{"formula": "CrB-type strontium monosilicide", "case": "(001) slab, slab thickness = 6.1 Å", "xc": "r2SCAN+rVV10", "remark": "doubtful: it includes the strain energy of another functional's geometry", "surface energy per unit area [J/m²]": 0.88}
{"formula": "scheelite-type CaMoO4", "sg": "I41/a", "case": "(001) surface, 11.6 Å film", "xc": "GGA-PBEsol", "remark": "doubtful: it includes the strain energy of another functional's geometry", "surface energy per unit area [J/m²]": 0.48}
{"formula": "NiAs-type scandium monotelluride", "case": "(10-10) slab, slab thickness = 7.0 Å", "xc": "GGA-PBE", "remark": "doubtful: it includes the strain energy of another functional's geometry", "surface energy per unit area [J/m²]": 0.51}
{"formula": "fluorite-type CoSi2", "sg": "Fm-3m", "case": "(111) surface, 12.3 Å film", "xc": "GGA-PBEsol", "surface energy per unit area [J/m²]": 1.72}
{"formula": "ordered Hf₀.₅Zr₀.₅O₂", "sg": "No. 88", "case": "(110) slab, slab thickness = 7.1 Å", "xc": "GGA-PBEsol", "surface energy per unit area [J/m²]": 1.15}
{"formula": "CoAuCuIn", "sg": "No. 216", "case": "(110) slab, slab thickness = 4.3 Å", "xc": "AM05", "surface energy per unit area [J/m²]": 1.42}
{"formula": "In₃P₂As", "sg": "No. 44", "case": "(100) slab, slab thickness = 8.4 Å", "xc": "r2SCAN+D4", "remark": "doubtful: it includes the strain energy of another functional's geometry", "surface energy per unit area [J/m²]": 0.74}
{"formula": "Sr₂TiSnO₆", "sg": "No. 87", "case": "(100) slab, slab thickness = 11.2 Å", "xc": "MACE-MPA-0 (machine-learned potential)", "surface energy per unit area [J/m²]": 0.99}